Computed values

gaseous Ti(SiH3)(OMe)3 (name: trimethoxo(silyl)titanium) was studied in ωB97M-V//ωB97X-D3(BJ), where its Ti 3d weight in the excess-electron MO of the relaxed anion equals 83 %, its O 2p weight in the excess-electron MO of the relaxed anion equals 5 %, its proportion of the added electron's orbital lying outside the occupied shells of the free atoms at the optimized anion geometry equals 8 % and its root-mean-square radius of the excess electron's orbital at the optimized anion geometry equals 1.2 Å. gaseous Ti(NH2)2(NMe2)2 (name: diamidobis(dimethylamido)titanium) was studied in ωB97M-V//ωB97X-D3(BJ), where its Ti 3d weight in the excess-electron MO of the relaxed anion equals 90 % and its root-mean-square radius of the excess electron's orbital at the optimized anion geometry equals 1.1 Å. gaseous TiCl3(O2CH) (name: trichloro(formato)titanium) was studied in ωB97M-V//ωB97X-D3(BJ), where its Ti 3d weight in the excess-electron MO of the relaxed anion equals 75 %, its Cl 3p weight in the excess-electron MO of the relaxed anion equals 15 %, its proportion of the added electron's orbital lying outside the occupied shells of the free atoms at the optimized anion geometry equals 8 % and its root-mean-square radius of the excess electron's orbital at the optimized anion geometry equals 1.3 Å. gaseous Ti(iPr)Cl3 (name: trichloro(isopropyl)titanium) was studied in ωB97M-V//ωB97X-D3(BJ), where its Ti 3d weight in the excess-electron MO of the relaxed anion equals 80 %, its Cl 3p weight in the excess-electron MO of the relaxed anion equals 12 %, its proportion of the added electron's orbital lying outside the occupied shells of the free atoms at the optimized anion geometry equals 7 % and its root-mean-square radius of the excess electron's orbital at the optimized anion geometry equals 1.2 Å.